Computed values

| Formula | Space group | System | Method | Calculated band gap [eV] |
|---|---|---|---|---|
| Cd2SeTe2Zn (010) surface | Cmc2_1, No. 36 | 3.8-Å-thick slab | sX-LDA | 2.42 |
| Ba2O2SeTeZn2 | P3m1, No. 156 | - | HISS+SOC | 1.95 |